Computed values

Within r2SCAN+rVV10, the reaction BuSH → SBu* + H* (by S-H scission, opening one of the surface's Si-O bonds; BuSH = butanethiol) on α-cristobalite SiO2(101) with 4.9 NH2 per nm² (1.63 nm² cell) (remark: the slab has a lower form; the surface is metastable, as it has a lower form) is found to have a newly formed H-O bond length in the product of 0.98 Å and a newly formed S-Si bond length in the product of 2.16 Å.
Within r2SCAN+rVV10, the reaction C4H12NSi* + H2 → C4H13NSi + H* at a full inhibitor layer of bis(dimethylamino)dimethylsilane (bound by SiMe2(NMe2)2 + H* → SiC4H12N* + C2H7N; 1.8 per nm²) on amorphous Al2O3 surface bearing 7.2 OH groups per nm² (1.11 nm² cell) (remark: one patch of a glass that a learned potential made; the slab has a lower form) is found to have a newly formed H-O bond length in the product of 0.96 Å.
The reaction C3H9Si* + H2O → C3H10OSi + H* at a full inhibitor layer of chlorotrimethylsilane (bound by SiMe3Cl + H* → SiC3H9* + HCl; 2.5 per nm²) on amorphous HfO2 with 6.7 OH per nm² (1.19 nm² cell) was studied in r2SCAN+rVV10 (remark: one patch of a glass that a learned potential made), where its newly formed H-O bond length in the product equals 0.96 Å.
The reaction C4H9S* → C4H8 + S* + H* at a full inhibitor layer of butanethiol (bound by BuSH + OH* → C4H9S* + H2O; 3.1 per nm²) on amorphous Ta2O5 surface bearing 4.7 OH groups per nm² (1.27 nm² cell) was studied in r2SCAN+rVV10 (remark: one patch of a glass that a learned potential made; the slab has a lower form), where its newly formed H-O bond length in the product equals 0.97 Å.
The reaction N-H* + RuO4 → N-RuO3(OH)* on β-Si3N4(0001) with 6.0 Si-H and 6.0 NH per nm² (1.50 nm² cell) was studied in r2SCAN+rVV10, where its newly formed H-O bond length in the product equals 0.97 Å and its newly formed Ru-N bond length in the product equals 2.08 Å.